Computed values

At the DFT-r2SCAN level, LiMnTeO6 (P312) shows a worst-axis resistivity scaling figure of merit ρ0 × λ of 51.3 ×10⁻¹⁶ Ω m² and a spin polarisation of the current of 100 %.